DFT results

Within PBEsol, MgHg3S2Se2 [R3m] is found to have a formation energy of -0.37 eV per atom.
tetragonal FeNi<sub>4</sub>Ge<sub>3</sub> [P4/mmm, No. 123] was studied in rev-vdW-DF2, where its DOS near E<sub>F</sub> (about ±0.2 eV) equals 0.691 states/eV per atom, its near-E<sub>F</sub> spin polarization equals -29.33 % and its largest atomic spin magnetic moment equals 2.612 μB.
trigonal ZrSnS<sub>4</sub> [P-3m1, No. 164] (2 + 2 superlattice) was studied in TASK, where its theoretical bandgap equals 1.75 eV.
Within LDA, Cu5Ga [Cmmm] (-1% biaxial strain in the (001) plane) is found to have a theoretical bandgap of 0.00 eV.
tetragonal LiY<sub>2</sub>AuO<sub>2</sub>Te<sub>2</sub> [P-4m2, No. 115] (+0.8% uniaxial strain along [100]) was studied in HSE06, where its lowest zone-center optical phonon frequency (negative if imaginary) equals 33.73 1/cm.
tetragonal Tl<sub>4</sub>SbAsBi<sub>2</sub> [I-4, No. 82] was studied in PBEsol, where its atomic volume equals 36.7 Å3/atom.
Within LDA, Au8Sn [I4/mmm] (remark: doubtful: it includes the strain energy of another functional's geometry) is found to have a formation energy of 0.02 eV per atom.
Within r2SCAN, monoclinic HfNb<sub>5</sub> [C2/m, No. 12] is found to have a DOS near E<sub>F</sub> (about ±0.2 eV) of 1.374 states/eV per atom.
Within SevenNet-0 (machine-learned potential), tetragonal AlNiCu [P4mm, No. 99] is found to have an elastic constant C<sub>11</sub> of 144.2 GPa, an elastic constant C<sub>12</sub> of 172.6 GPa, an elastic constant C<sub>13</sub> of 142.4 GPa, an elastic constant C<sub>33</sub> of 226.6 GPa and an elastic constant C<sub>44</sub> of 55.62 GPa.
Within LDA, YPb [Cmcm] is found to have a DOS near E<sub>F</sub> (about ±0.2 eV) of 0.616 states/eV per atom and a Fermi velocity averaged over the Fermi surface of 4.488 10⁵ m/s.
Within r2SCAN, tetragonal W<sub>2</sub>Ti<sub>2</sub>CuAl<sub>3</sub> [P4mm, No. 99] is found to have a volumetric mass density of 8.355 g/cm3, an average nearest-neighbor distance of 2.680 Å, a unit cell dimension a of 3.789 Å, a unit cell dimension c of 8.415 Å and an average Ti-site bond length (12 nearest neighbors) of 2.790 Å.
Within optB86b-vdW, cubic HfRuCoAl [F-43m, No. 216] is found to have an atomic volume of 14.3 Å3/atom.
trigonal Li<sub>2</sub>Nb<sub>2</sub>Se<sub>3</sub>S [P3m1, No. 156] was studied in PBEsol, where its Θ<sub>D</sub> (elastic) equals 392.1 K.
hexagonal ScCo<sub>3</sub>B<sub>2</sub> [P6/mmm, No. 191] (+3% uniaxial strain along [11-20]) was studied in TM, where its DOS near E<sub>F</sub> (about ±0.2 eV) equals 0.539 states/eV per atom, its energy difference ΔE with respect to the unstrained lattice equals 7.948 meV/atom and its tension-positive uniaxial stress equals 8.415 GPa.
La2ScAg3 [P4/mmm] was studied in PET-OMat-S (machine-learned potential), where its bulk elastic modulus equals 55 GPa.
Within MACE-MPA-0 (machine-learned potential), trigonal In<sub>3</sub>GaAl<sub>2</sub>N<sub>6</sub> [P3m1, No. 156] is found to have a lowest zone-center optical phonon frequency (negative if imaginary) of 52.84 1/cm.
Within PBEsol, tetragonal Co<sub>2</sub>NiAl [P4/mmm, No. 123] is found to have an atomic volume of 11.0 Å3/atom.
BaCo2SbAs [I4mm] was studied in LDA, where its DOS near E<sub>F</sub> (about ±0.2 eV) equals 0.916 states/eV per atom.
Nb2CuSi2 [Immm] was studied in PBEsol (remark: without LO-TO splitting), where its highest optical phonon frequency at Γ equals 462 1/cm.
hexagonal Sc<sub>3</sub>Ga<sub>4</sub>Si<sub>2</sub> [P-62m, No. 189] was studied in HSE06, where its theoretical bandgap equals 0.00 eV.
Within rigid-ion Morse (force field), NiSnO3 [R-3] (remark: without LO-TO splitting) is found to have a highest optical phonon frequency at Γ of 758 1/cm.
Within r²SCAN+rVV10+SOC, tetragonal V<sub>3</sub>Nb<sub>5</sub> [P4/mmm, No. 123] is found to have an atomic volume of 16.1 Å3/atom.
tetragonal TiIrAl<sub>5</sub> [P4/mmm, No. 123] was studied in HSE06, where its Hill shear modulus equals 71.61 GPa, its VRH-averaged elastic modulus E equals 181.2 GPa, its elastic constant C<sub>11</sub> equals 247.7 GPa, its elastic constant C<sub>12</sub> equals 55.98 GPa, its elastic constant C<sub>13</sub> equals 78.11 GPa and its elastic constant C<sub>33</sub> equals 237.4 GPa.
monoclinic InAl<sub>3</sub>P<sub>2</sub>Sb<sub>2</sub> [Cm, No. 8] was studied in r2SCAN (remark: without LO-TO splitting), where its highest optical phonon frequency at Γ equals 425 1/cm.
tetragonal zinc selenide [P4<sub>2</sub>/mnm, No. 136] was studied in PET-OMat-S (machine-learned potential), where its orientation-averaged phonon thermal conductivity at 300 K equals 6.893 W/m·K, its lattice contribution to the thermal conductivity normal to the c axis at 300 K equals 5.956 W/m·K, its c-axis lattice thermal conductivity at 300 K equals 8.768 W/m·K and its average lattice thermal conductivity of the isotopically pure crystal at 300 K equals 7.110 W/m·K. Experimentally, ZnSe (F-43m) has a thermal conductivity of 18 W/(m K) (300 K, CVD material) and a thermal conductivity of 0.19 W/(cm K) (298 K). Experimentally, ZnSe (cubic, F-43m) has a thermal conductivity of 18 W/(m K) (single crystal).
LaBrI2 [P21/m] was studied in PET-OMat-S (machine-learned potential), where its bulk elastic modulus equals 18 GPa.
Within LDA+U, triclinic MnScAlS<sub>2</sub>Se<sub>2</sub> [P1, No. 1] is found to have an effective mass of electrons of 1.41 m0.
Within PBEsol+D3, Cs2SrCdBi2 [P-4m2] is found to have a formation energy of -0.57 eV per atom.
InGeTe2 [R-3m] (-1.5% biaxial strain in the (0001) plane) was studied in rev-vdW-DF2 (remark: without LO-TO splitting), where its highest optical phonon frequency at Γ equals 145 1/cm.
Within PBEsol, cubic Ba<sub>6</sub>HfO<sub>8</sub> [Fm-3m, No. 225] is found to have an atomic volume of 20.2 Å3/atom.
rhombohedral KNaSn<sub>2</sub>Cl<sub>6</sub> [R3, No. 146] was studied in PBEsol, where its theoretical E<sub>g</sub>^dir equals 2.553 eV.
Within BLYP, ZrPt2O6 [P-31m] (remark: without LO-TO splitting) is found to have a highest optical phonon frequency at Γ of 683 1/cm.